First-principles data

* Li2YMnSe4 (P2/m): r2SCAN site-projected magnetic moment of Mn 4.06 Bohr magnetons